Simulation summary

ωB97X-D3(BJ) predicts that the saddle point for the gas-phase GeH3F + HF → GeH2F2 + H2 protonolysis reaction (on the S = 0 spin surface) has a H-H distance (forming bond) of 0.94 Å and a H-H Mayer bond order (forming bond) of 0.50. ωB97X-D3(BJ) gives the gas-phase abstraction Rh(EtCp)(cod) + H → Rh(cyclo[C(CHCH3)CHCHCHCH])(cod) + H2 (cod: 1,5-cyclooctadiene) a H-H distance (new bond in the second product) of 0.76 Å and a H-H Mayer bond order (new bond in the second product) of 1.00. ωB97X-D3(BJ) predicts that the transition state of the gas-phase protolysis SiH3N(CH3)2 + HBr → SiH2BrN(CH3)2 + H2 (singlet path) has a H-H distance (forming bond) of 0.87 Å and a H-H Mayer bond order (forming bond) of 0.53. ωB97X-D3(BJ) gives the transition state of the gas-phase protolysis SiH3N(CH3)2 + (CH3)3CNH2 → SiH2(N(CH3)2)(NHC(CH3)3) + H2 (singlet path) a H-H distance (forming bond) of 1.11 Å and a H-H Mayer bond order (forming bond) of 0.45. ωB97X-D3(BJ) gives the saddle point for the gas-phase GeH(OCH3)3 + CH3OH → Ge(OCH3)4 + H2 protonolysis reaction (on the S = 0 spin surface) a H-H distance (forming bond) of 1.07 Å and a H-H Mayer bond order (forming bond) of 0.45.